Simulation summary

We ran r²SCAN+rVV10 on NbSe₃ [P2₁/m, No. 11] and found that its center-to-center distance between adjacent layers in the bulk is 9.51 Å and its shortest interatomic distance between layers is 3.36 Å.
When C₁₄H₁₄CoN₈O₂ [P2₁/c, No. 14] is calculated with r²SCAN+rVV10, the center-to-center distance between adjacent layers in the bulk is 11.45 Å and the shortest interatomic distance between layers is 2.35 Å.
When Ni(C2H8N2)(C2O4) [C2/m] is calculated with r²SCAN+rVV10, the center-to-center distance between adjacent layers in the bulk is 4.12 Å and the shortest interatomic distance between layers is 2.27 Å.
We ran r²SCAN+rVV10 on Cd₂Br₃Cl [Pm, No. 6] and found that its center-to-center distance between adjacent layers in the bulk is 6.21 Å and its shortest interatomic distance between layers is 3.81 Å.